Simulation summary

Crystal & Symmetry & Method & E_form [eV/atom] \\
\hline
triclinic C24H20Br2N2O4 & P-1 & r2SCAN+rVV10 & -0.07 \\
monoclinic CaCuF6Na2 & P2_1/c & r2SCAN+U & -3.00 \\
Cs3WS4 & Pnma & r2SCAN+rVV10 & -1.22 \\
Sr3Pd2Al2 & Pbcm & r2SCAN & -0.56 \\
Ba2Pd3ZnSn4 & P-4m2 & r2SCAN & -0.68 \\
orthorhombic CoHf3 & Cmcm & r2SCAN & -0.16 \\
orthorhombic MgNi2Y2 & Immm & r2SCAN & -0.30 \\
monoclinic Ac2MgO6Rh & P2_1/c & r2SCAN & -2.79 \\
tetragonal Ga8LaMn4 & I4/mmm & r2SCAN & -0.30 \\
cubic FeRhVZn & F-43m & r2SCAN & -0.23 \\
LiAc4AuO8 & Cmmm & r2SCAN & -2.93 \\
LaCu3Te3 & R-3 & r2SCAN+rVV10 & -0.66 \\